Within HSE06 hybrid DFT, an O vacancy near the interface of Al2O3 on As-terminated In0.5Ga0.5As(001) (4.6 Å into the amorphous Al2O3 from interface 2, the lower As-terminated (001) face of In0.5Ga0.5As against Al2O3, at a site bonded to 3 Al) (remark: one site in one model; shallow levels aren't counted) is found to have a stable charge across the gap of In0.5Ga0.5As of 0.00 e.
Within TASK on r2SCAN geometries, AlN (P63mc) with C on 1.39% of the Al sites (6.7×10²⁰ cm⁻³) (periodic array of neutral dopants, at the undoped r2SCAN lattice, site symmetry m, no spin-orbit coupling) (remark: not checked against measurements; another form is close in energy, and other methods may prefer it) is found to have a magnetic moment per dopant of 1 μB, a magnetic moment on C of 0.50 μB and a magnetic moment on C's neighbors of -0.02 μB.
a free-standing (001) film of 6 cation layers cut from monoclinic (P21/c) Hf0.5Zr0.5O2 (Hf and Zr in alternate planes, 2×1 cell, bare, doped with 2 Gd for Hf and 1 O vacancy per 53 Å² cell, dopants in the outermost cation layer at the face with the lower vacuum level before doping) was studied in r2SCAN+rVV10 (remark: not checked against measurements), where its mean effective coordination number of Gd equals 4.75, its mean bond length of Gd equals 2.239 Å, its mean Bader charge of Gd equals 2.08 e, its shortest distance from Gd to Gd equals 4.11 Å, its shortest distance from Gd to O vacancy equals 2.23 Å and its mean change in the bond vectors far from the dopants equals 0.02 Å.
C2H5 on Ru(0001) precovered with C6H10 (2,3-dimethylbutadiene) at 1.3 per nm² (1.59 nm² cell, dmbd: 2,3-dimethylbutadiene) was studied in rev-vdW-DF2, where its shortest bond from adsorbate C to surface Ru equals 2.18 Å, its shortest bond from adsorbate H to surface Ru equals 1.97 Å, its longest C-H bond length within the adsorbate equals 1.16 Å and its C-C bond length within the adsorbate equals 1.54 Å.
wurtzite AlN alloyed with Ga and Lu at 12.5% and 12.5% of the cation sites, respectively (stress-free, one Al36Ga6Lu6N48 SQS, homogeneous ferroelectric reversal along the path through the layered-hexagonal nonpolar reference) was studied in r2SCAN+rVV10, where its volume per cation site (at the transition state) equals 21.14 Å³, its c/a ratio (at the transition state) equals 1.273 and its calculated band gap (at the transition state) equals 2.96 eV.
Mo_Si near the a-SiO2/monolayer MoS2 interface (z = 6.9 Å into a-SiO2 (z = 0 at interface 2), bonding neighbors: 4 O) was studied in r2SCAN+rVV10 (remark: one site in one model; includes a wider rearrangement of the stack; the same calculation in HSE06 missed its lab check), where its effective correlation energy U (charge 0) equals 2.58 eV.
The reaction Ge-Se + H2O → Ge-OH + H-Se of one molecule with one Ge-Se bond in amorphous GeSe2 (at one 2.4 Å bond picked for a low product, with the attacked Ge bonded to 4 Se, and the leaving Se to 1 Se and 1 Ge at an angle of 108° to the bond) was studied in transition-state theory on r2SCAN+rVV10 (remark: not checked against measurements; a learned potential made the glass; may be several orders of magnitude too high; a higher saddle may lie on the way; no tunnelling or back reaction), where its log10 of the rate constant in s⁻¹ (once the molecule is beside the bond, 25 °C) equals -4.3 and its log10 of the rate per bond in s⁻¹ (in equilibrium with the gas at 1 bar, 25 °C) equals -8.8.
Within G0W0@ωB97X-D3(BJ)//ωB97X-D3(BJ), gaseous WO2(OiPr)2 (name: diisopropoxodioxotungsten) (remark: not checked against measurements) is found to have a binding energy of occupied level 7 (counted from the highest, with levels of like energy grouped) of 13.3 eV, a binding energy of occupied level 8 (counted from the highest, with levels of like energy grouped) of 13.4 eV, a binding energy of occupied level 9 (counted from the highest, with levels of like energy grouped) of 13.8 eV, a binding energy of occupied level 10 (counted from the highest, with levels of like energy grouped) of 13.9 eV, a binding energy of occupied level 11 (counted from the highest, with levels of like energy grouped) of 14.2 eV and a binding energy of occupied level 12 (counted from the highest, with levels of like energy grouped) of 14.3 eV.